Calculations on one Ag adatom on the Pt(111) surface biaxially compressed by 1.5% with r2SCAN+rVV10 (remark: not checked against measurements; the program warned about an electronic state) yield a hopping barrier along the easiest diffusion direction of 0.113 eV.